## cubic AlLaO₃ in No. 221, uniaxial strain ε = +2% along [110]
r2SCAN meta-GGA results
remark: doubtful
hole eff. mass (directional harmonic avg.): 0.948 mₑ

## CMn₃Mo₃ in No. 227
DFT (PBE) results
average volume per atom: 12.2 A^3/atom

## GeSi in No. 156, ε_biax = +1.2% in the (0001) plane
DFT (PBEsol) results
average volume per atom: 21.9 A^3/atom

## C₂NbTa in No. 187, ε_biax = -0.8% in the (0001) plane
DFT-LDA results
density of states within about 0.2 eV of the Fermi energy: 0.768 states/eV per atom
mean carrier speed at the Fermi energy: 3.583 10⁵ m/s
elastic strain energy: 3.056 meV per atom
direction-averaged in-plane stress σip (positive for tension): -5.403 GPa